DFT results

[N12] VTiMnS₄ (Cm, no. 8): magnetization M = 0.3 μ_B/atom
[LDA] IrMnMoGe (F4̄3m, no. 216), -1% uniaxial strain along [001]: magnetization M = 0.5 μ_B/atom